Gd$_{4}$Se$_{3}$S$_{4}$ (No. 12) | r2SCAN+rVV10 | electron density of states mass 1.7 m_e | effective density of conduction states at 300 K 5.8e+19 per cm³ | distance to the next conduction band of its spin 0.39 eV | hole mass 0.79 m_e | hole density of states mass 2.1 m_e | effective density of valence states at 300 K 7.7e+19 per cm³
C$_{16}$H$_{14}$O$_{4}$S$_{2}$ (No. 2) | r2SCAN+rVV10 | electron density of states mass 9.5 m_e | effective density of conduction states at 300 K 7.3e+20 per cm³ | distance to the next conduction band 0.10 eV | hole mass 6.5 m_e | hole density of states mass 4.4 m_e | effective density of valence states at 300 K 2.3e+20 per cm³
SnVF4 (Cmmm) | r2SCAN+U | electron density of states mass 1.2 m_e | effective density of conduction states at 300 K 3.2e+19 per cm³ | distance to the next conduction band of its spin 1.84 eV | distance to the conduction bottom of the other spin 0.03 eV | hole mass 4.7 m_e | hole density of states mass 6.4 m_e
GeVO$_{4}$ (No. 65) | r2SCAN+U | electron density of states mass 20 m_e | effective density of conduction states at 300 K 2.3e+21 per cm³ | distance to the next conduction band of its spin 0.06 eV | hole mass 4.1 m_e | hole density of states mass 15 m_e | effective density of valence states at 300 K 1.4e+21 per cm³
cesium chromium trichloride (No. 15) | r2SCAN+U+rVV10 | electron density of states mass 10 m_e | effective density of conduction states at 300 K 8.1e+20 per cm³ | distance to the next conduction band of its spin 1.87 eV | hole mass 13 m_e | hole density of states mass 13 m_e | effective density of valence states at 300 K 1.2e+21 per cm³
Ba$_{3}$Fe$_{2}$O$_{6}$ (No. 139) | r2SCAN+U | electron density of states mass 1.2 m_e | effective density of conduction states at 300 K 3.1e+19 per cm³ | distance to the next conduction band of its spin 0.57 eV | hole mass 1.4 m_e | hole density of states mass 6.6 m_e | effective density of valence states at 300 K 4.3e+20 per cm³
Li3FeH7 (Cm) | r²SCAN | electron density of states mass 2.9 m_e | effective density of conduction states at 300 K 1.3e+20 per cm³ | distance to the next conduction band 1.81 eV | hole mass 13 m_e | hole density of states mass 29 m_e | effective density of valence states at 300 K 3.9e+21 per cm³
CdH$_{2}$P$_{2}$O$_{7}$ (No. 15) | r²SCAN | electron density of states mass 0.50 m_e | effective density of conduction states at 300 K 8.8e+18 per cm³ | distance to the next conduction band 1.52 eV | hole mass 10 m_e | hole density of states mass 11 m_e | effective density of valence states at 300 K 9.1e+20 per cm³